Simulation summary

Ca2ScGaS5 in Cmc21; DFT-r2SCAN; effective mass of electrons: 0.64 m_0
triclinic C16H13Cl2P in P-1, #2; r2SCAN+rVV10; effective mass of electrons: 3.50 m_0
monoclinic SrPbGeS4 in P21/m, #11; r2SCAN+rVV10; effective mass of electrons: 0.61 m_0
orthorhombic RbAuThSe3 in Cmcm, #63; r2SCAN+rVV10; effective mass of electrons: 0.37 m_0